Simulation summary

* orthorhombic Li2H4O2BrI (Pmm2, #25), neutral V(H) defect (site 1 of 2), 40-atom supercell, referenced to the pure elements: HSE06 E_form 2.4 eV
* cubic La7In (Fm-3m, #225), neutral In(La) defect (next to 2 In and 10 La), in the lanthanum-rich limit, using a cell of 32 atoms: mBEEF (remark: doubtful: it includes the strain energy of another functional's geometry) E_form 0.5 eV
* triclinic Pt4Pd5Ge4 (P-1, #2), neutral V(Pt) defect, 26-atom supercell, referenced to the pure elements: PET-OMat-S (machine-learned potential) E_form 0.7 eV
* orthorhombic Au3Cu5 (Cmmm, #65), neutral V(Cu) defect (site 1 of 3), in the copper-rich limit, using a cell of 32 atoms: r2SCAN+SOC (remark: doubtful: it includes the strain energy of another functional's geometry) E_form 0.9 eV
* HfTaAl4 (F-43m), neutral Ta vacancy, 24-atom cell, from the pure elements: r2SCAN E_form 2.7 eV
* hexagonal Mo2S2SeTe (P-6m2, #187), neutral Te(S) defect (site 1 of 2), 36-atom supercell, referenced to the pure elements: HSE06+D3(BJ) (remark: doubtful: it includes the strain energy of another functional's geometry) E_form 0.7 eV
* trigonal Hf3NbS8 (P-3m1, #164), neutral S(i) defect, 36-atom supercell, referenced to the pure elements: HSE06+D3(BJ) (remark: doubtful: it includes the strain energy of another functional's geometry) E_form 1.3 eV
* rhombohedral Sc4IrNi2Zn (R-3m, #166), neutral V(Zn) defect, 32-atom supercell, referenced to the pure elements: LDA (remark: doubtful: it includes the strain energy of another functional's geometry) E_form 1.4 eV
* cubic Mo6IrPt (Pm-3, #200), neutral V(Mo) defect, 32-atom supercell, referenced to the pure elements: PET-OMat-S (machine-learned potential) E_form 2.2 eV
* Sr3Pd4Bi2Sb2 (P-3m1), neutral Pd vacancy (3-fold site), 44-atom cell, from the pure elements: r2SCAN (remark: doubtful: it includes the strain energy of another functional's geometry) E_form 0.9 eV
* LiMnO2 (Fddd), neutral O vacancy, 32-atom cell, from the pure elements: SOGGA (remark: doubtful: it includes the strain energy of another functional's geometry) E_form 4.1 eV
* orthorhombic In5Al2N2P5 (Imm2, #44), neutral In(Al) defect (next to 4 P), 28-atom supercell, referenced to the pure elements: LDA (remark: doubtful: it includes the strain energy of another functional's geometry) E_form 0.8 eV
* monoclinic K2NaInP2 (C2/c, #15), neutral H(i) defect, 24-atom supercell, referenced to the pure elements: r2SCAN (remark: doubtful: it includes the strain energy of another functional's geometry) E_form 1.3 eV
* cubic HfRh2Zn (Fm-3m, #225), neutral Rh(Hf) defect, 32-atom supercell, referenced to the pure elements: r2SCAN E_form 3.2 eV
* trigonal Y3GeTe2 (P-3m1, #164), neutral B(i) defect, 24-atom supercell, referenced to the pure elements: r2SCAN E_form 2.8 eV
* monoclinic YSc5InN7 (Cm, #8), neutral Li(i) defect, 28-atom supercell, referenced to the pure elements: rMS-RPBEl (remark: doubtful: it includes the strain energy of another functional's geometry) E_form 2.8 eV
* cubic Li2RhGa (F-43m, #216), neutral Rh(Ga) defect, 32-atom supercell, referenced to the pure elements: PET-OMAD-S (machine-learned potential) E_form 1.7 eV
* monoclinic In2AlAsSb2 (Pm, #6), neutral V(Al) defect (next to 2 As and 2 Sb), 24-atom supercell, referenced to the pure elements: r2SCAN+SOC (remark: doubtful: it includes the strain energy of another functional's geometry) E_form 2.7 eV
* BaHAt (P4/nmm), neutral H vacancy, 24-atom cell, from the pure elements: rVV10 (remark: doubtful: it includes the strain energy of another functional's geometry) E_form 1.2 eV
* orthorhombic Y5Rh2Pt (Fmmm, #69), neutral V(Y) defect (4-fold site), 32-atom supercell, referenced to the pure elements: PBEsol E_form 1.6 eV
* trigonal Hf6PdAs2 (P31m, #157), neutral V(As) defect, 27-atom supercell, referenced to the pure elements: PBEsol E_form 4.7 eV
* monoclinic TaPt2SSe5 (Cm, #8), neutral V(Ta) defect, 36-atom supercell, referenced to the pure elements: rVV10 E_form 1.9 eV
* orthorhombic KHg2AlS4 (I222, #23), neutral V(K) defect, 32-atom supercell, referenced to the pure elements: LDA (remark: doubtful: it includes the strain energy of another functional's geometry) E_form 4.3 eV
* monoclinic Ga3Al2P3Sb2 (Cm, #8), neutral P(Al) defect, 30-atom supercell, referenced to the pure elements: LDA (remark: doubtful: it includes the strain energy of another functional's geometry) E_form 2.6 eV
* monoclinic SrAlSiN3 (P2_1, #4), neutral Si(Al) defect, 48-atom supercell, referenced to the pure elements: PBEsol E_form 2.4 eV
* monoclinic KSnFBr2 (P2_1/m, #11), neutral F(i) defect, 30-atom supercell, referenced to the pure elements: rVV10 E_form -1.5 eV
* hexagonal Mg4Zn3 (P6/mmm, #191), neutral He(i) defect, in the zinc-rich limit, using a cell of 42 atoms: HSE06 (remark: doubtful: it includes the strain energy of another functional's geometry) E_form 1.9 eV
* monoclinic Pt2GaSi (P2_1/m, #11), neutral V(Si) defect, 32-atom supercell, referenced to the pure elements: rev-vdW-DF2 (remark: doubtful: it includes the strain energy of another functional's geometry) E_form 2.4 eV
* MgCd3Se4 (P3m1), neutral Mg vacancy, 32-atom cell, from the pure elements: LAK (remark: doubtful: it includes the strain energy of another functional's geometry) E_form 5.2 eV
* CaMgP (I4/mmm), neutral P vacancy, 30-atom cell, from the pure elements: rVV10 (remark: doubtful: it includes the strain energy of another functional's geometry) E_form 3.4 eV
* tetragonal HfTi2Zn3 (P4/mmm, #123), neutral Zn(Ti) defect, 24-atom supercell, referenced to the pure elements: r2SCAN+SOC E_form 0.6 eV
* tetragonal HfAuAg (I4mm, #107), neutral V(Hf) defect, 27-atom supercell, referenced to the pure elements: PET-OMat-S (machine-learned potential) E_form 1.1 eV